Task: estimate the LAK result for TiSi2O6 [C222, No. 21] (at 12 GPa).
Answer: theoretical direct band gap 5.123 eV

Q: What does PBE+U give for K2Mn3ZrF12 [R-3m, No. 166]?
A: The heat of formation is -3.29 eV per atom.

Task: estimate the DFT-PBEsol result for NiO [P63/mmc, No. 194].
Answer: total magnetic moment per atom 0.17 μ_B/atom

Q: What does DFT-HSE06 give for zinc-blende ScN [F-43m, No. 216]?
A: The theoretical energy gap is 3.60 eV.
In experiments on ScN (Fm-3m), the band gap is 0.9 eV.

Q: What does PBE+D3(BJ) give for ZrSnS3Se [P3m1, No. 156] (+1.5% uniaxial strain along [1-100])?
A: The mean atomic volume is 22.9 A^3/atom.

Task: estimate the DFT (LDA) result for SrAl2HfO6 [R32, No. 155] (at 16 GPa).
Answer: theoretical energy gap 3.96 eV

Task: estimate the DFT (LDA) result for MoReS4 [P-6m2, No. 187].
Answer: mean density of states in a window of roughly ±0.2 eV centred on EF 0.611 states/eV per atom and largest on-site spin moment 0.001 μ_B

Task: estimate the DFT-r2SCAN result for MgGe3O4 [Amm2, No. 38].
Answer: average electron effective mass 0.41 m₀

Task: estimate the DFT-PBE result for InAlO3 [R3m] (-2.25% biaxial strain in the (10-10) plane, other dimensions held).
Answer: lowest optical phonon frequency at Γ (imaginary shown as negative) 184.4 cm^-1

Q: What does DFT-PBEsol give for Pt2Co3Si10 [R-3m, No. 166]?
A: The mean density of states in a window of roughly ±0.4 eV centred on EF is 0.236 states/eV per atom.

Q: What does DFT-PBE give for Ni3Ag3Sn2 [Pmm2, No. 25] (+0.8% uniaxial strain along [001])?
A: The a-axis length is 4.441 Å, the b is 5.671 Å, the lattice constant c is 5.162 Å, the D_calc is 9.415 g/cm^3, the mean nearest-neighbour (NN) spacing is 2.684 Å and the min. Ni–1NN distance is 2.627 Å.

Q: What does DFT-PBE give for HfZrGe2O8 [Pm, No. 6]?
A: The mean atomic volume is 11.9 A^3/atom.

Task: estimate the rev-vdW-DF2 result for Hf3S2Se3Te [P3m1, No. 156] (+2.4% biaxial strain in the (0001) plane).
Answer: mean density of states in a window of roughly ±0.2 eV centred on EF 0.100 states/eV per atom, E(ε) − E(0) 10.77 meV/atom and avg. in-plane stress (+ = tension) 2.995 GPa

Task: estimate the DFT-PBEsol result for PtNi3 [Pmmm, No. 47] (+0.8% uniaxial strain along [010]).
Answer: mean atomic volume 11.7 A^3/atom

Q: What does mBJ give for In2GaAlS5O [Cm, No. 8] (-2.4% uniaxial strain along [010]) (remark: doubtful)?
A: The reciprocal of the direction-averaged inverse hole effective mass is 0.786 m₀.

Task: estimate the DFT-PBE result for berlinite AlPO4 [P3221] (+4.5% shear strain between [0001] and [11-20]).
Answer: E(ε) − E(0) 3.488 meV/atom and shear stress σs 1.760 GPa